DFT results

1. CdS [#160], temperature: 300: r²SCAN κL along the highest-κ direction at 300 K (r2SCAN, BTE) 10.52 W m⁻¹ K⁻¹, mean κ_lat at 300 K with no phonon–isotope scattering (r2SCAN phonon BTE) 10.88 W m⁻¹ K⁻¹, four-phonon contribution to the total scattering rate of heat-carrying phonons at 300 K (BTE, r2SCAN) 34.1 %, thermal-conductivity-weighted median phonon mean free path at 300 K from r2SCAN BTE calculations 129.6 nm, lattice thermal conductivity κa at 300 K from r2SCAN BTE calculations 10.52 W m⁻¹ K⁻¹, BTE-calculated b-direction phonon thermal conductivity κph at 300 K in r2SCAN 10.52 W m⁻¹ K⁻¹ [expt.: CdS (greenockite, P63mc): thermal conductivity = 14 W/(m K) (in the basal plane)]
2. PbThTeO₆ [#19], temperature: 300: r²SCAN κL along the highest-κ direction at 300 K (r2SCAN, BTE) 2.01 W m⁻¹ K⁻¹, mean κ_lat at 300 K with no phonon–isotope scattering (r2SCAN phonon BTE) 1.93 W m⁻¹ K⁻¹, four-phonon contribution to the total scattering rate of heat-carrying phonons at 300 K (BTE, r2SCAN) 4.9 %, thermal-conductivity-weighted median phonon mean free path at 300 K from r2SCAN BTE calculations 39.9 nm, lattice thermal conductivity κa at 300 K from r2SCAN BTE calculations 1.98 W m⁻¹ K⁻¹, BTE-calculated b-direction phonon thermal conductivity κph at 300 K in r2SCAN 2.01 W m⁻¹ K⁻¹
3. AlAsO4 [Cmmm], temperature: 300: r²SCAN κL along the highest-κ direction at 300 K (r2SCAN, BTE) 68.13 W m⁻¹ K⁻¹, mean κ_lat at 300 K with no phonon–isotope scattering (r2SCAN phonon BTE) 49.62 W m⁻¹ K⁻¹, four-phonon contribution to the total scattering rate of heat-carrying phonons at 300 K (BTE, r2SCAN) 3.3 %, thermal-conductivity-weighted median phonon mean free path at 300 K from r2SCAN BTE calculations 67.9 nm, lattice thermal conductivity κa at 300 K from r2SCAN BTE calculations 53.41 W m⁻¹ K⁻¹, BTE-calculated b-direction phonon thermal conductivity κph at 300 K in r2SCAN 27.01 W m⁻¹ K⁻¹
4. MgPtO₃ [#148], temperature: 300: r²SCAN κL along the highest-κ direction at 300 K (r2SCAN, BTE) 24.90 W m⁻¹ K⁻¹, mean κ_lat at 300 K with no phonon–isotope scattering (r2SCAN phonon BTE) 21.41 W m⁻¹ K⁻¹, four-phonon contribution to the total scattering rate of heat-carrying phonons at 300 K (BTE, r2SCAN) 4.0 %, thermal-conductivity-weighted median phonon mean free path at 300 K from r2SCAN BTE calculations 74.5 nm, lattice thermal conductivity κa at 300 K from r2SCAN BTE calculations 24.90 W m⁻¹ K⁻¹, BTE-calculated b-direction phonon thermal conductivity κph at 300 K in r2SCAN 24.90 W m⁻¹ K⁻¹
5. AlN [F-43m], temperature: 300, grain: 20: r²SCAN κL along the highest-κ direction at 300 K (r2SCAN, BTE) 312.67 W m⁻¹ K⁻¹, mean κ_lat at 300 K with no phonon–isotope scattering (r2SCAN phonon BTE) 313.00 W m⁻¹ K⁻¹, four-phonon contribution to the total scattering rate of heat-carrying phonons at 300 K (BTE, r2SCAN) 2.0 %, thermal-conductivity-weighted median phonon mean free path at 300 K from r2SCAN BTE calculations 169.9 nm, lattice thermal conductivity κa at 300 K from r2SCAN BTE calculations 312.67 W m⁻¹ K⁻¹, BTE-calculated b-direction phonon thermal conductivity κph at 300 K in r2SCAN 312.67 W m⁻¹ K⁻¹ [expt.: AlN (P63mc): thermal conductivity = 250 W/(m K) (ceramic)]
6. CeZr₇O₁₆ [#119], temperature: 300: r²SCAN κL along the highest-κ direction at 300 K (r2SCAN, BTE) 2.48 W m⁻¹ K⁻¹, mean κ_lat at 300 K with no phonon–isotope scattering (r2SCAN phonon BTE) 2.44 W m⁻¹ K⁻¹, four-phonon contribution to the total scattering rate of heat-carrying phonons at 300 K (BTE, r2SCAN) 18.5 %, thermal-conductivity-weighted median phonon mean free path at 300 K from r2SCAN BTE calculations 4.1 nm, lattice thermal conductivity κa at 300 K from r2SCAN BTE calculations 2.48 W m⁻¹ K⁻¹, BTE-calculated b-direction phonon thermal conductivity κph at 300 K in r2SCAN 2.48 W m⁻¹ K⁻¹
7. AgCuSc2Te4 [P3m1], temperature: 300: r²SCAN κL along the highest-κ direction at 300 K (r2SCAN, BTE) 1.79 W m⁻¹ K⁻¹, mean κ_lat at 300 K with no phonon–isotope scattering (r2SCAN phonon BTE) 1.50 W m⁻¹ K⁻¹, four-phonon contribution to the total scattering rate of heat-carrying phonons at 300 K (BTE, r2SCAN) 15.5 %, thermal-conductivity-weighted median phonon mean free path at 300 K from r2SCAN BTE calculations 30.8 nm, lattice thermal conductivity κa at 300 K from r2SCAN BTE calculations 1.79 W m⁻¹ K⁻¹, BTE-calculated b-direction phonon thermal conductivity κph at 300 K in r2SCAN 1.79 W m⁻¹ K⁻¹
8. CsKPdC₂ [#12], temperature: 300: r²SCAN κL along the highest-κ direction at 300 K (r2SCAN, BTE) 9.79 W m⁻¹ K⁻¹, mean κ_lat at 300 K with no phonon–isotope scattering (r2SCAN phonon BTE) 3.93 W m⁻¹ K⁻¹, four-phonon contribution to the total scattering rate of heat-carrying phonons at 300 K (BTE, r2SCAN) 22.3 %, thermal-conductivity-weighted median phonon mean free path at 300 K from r2SCAN BTE calculations 10.6 nm, lattice thermal conductivity κa at 300 K from r2SCAN BTE calculations 0.98 W m⁻¹ K⁻¹, BTE-calculated b-direction phonon thermal conductivity κph at 300 K in r2SCAN 0.92 W m⁻¹ K⁻¹